Al2GaIn2Sb5 (#160) / r²SCAN / lowest Γ-point phonon frequency excluding acoustic modes (imaginary reported as negative): 29.57 1/cm
CdPb4STe4 (#166) / r²SCAN / lowest Γ-point phonon frequency excluding acoustic modes (imaginary reported as negative): 24.70 1/cm
Al2ZnZr (#123) / GGA-PBEsol / lowest Γ-point phonon frequency excluding acoustic modes (imaginary reported as negative): 137.6 1/cm
Fe3Ge (#221) / HSE / lowest Γ-point phonon frequency excluding acoustic modes (imaginary reported as negative): 194.9 1/cm
S2V (#166), -0.8% equibiaxial strain in (0001) / r2SCAN+D3(BJ) / lowest Γ-point phonon frequency excluding acoustic modes (imaginary reported as negative): 211.5 1/cm
Mo4NbTa (#156) / GGA-PBEsol / lowest Γ-point phonon frequency excluding acoustic modes (imaginary reported as negative): 163.9 1/cm / basal-plane ρe-ph at room temperature: 4.519 μΩ-cm / phonon-induced electrical resistivity in the c direction at room temperature: 5.435 μΩ-cm / total EPC strength λ: 0.251 / electronic mean free path ℓ at room temperature: 17.72 nm
tetragonal zircon BiO4V / HSE / lowest Γ-point phonon frequency excluding acoustic modes (imaginary reported as negative): 56.71 1/cm
InGa2AlAs4 (Amm2), -1% uniaxial strain along [100] / GGA-PBEsol / lowest Γ-point phonon frequency excluding acoustic modes (imaginary reported as negative): 42.80 1/cm